Formula  Case  Theory  d_min(C–In), q = -1 [angstrom]  Displacement of C from the lattice site in charge state -1 [angstrom]
InAs  C-for-As substitution  DD-RSH-CAM  2.24  0.01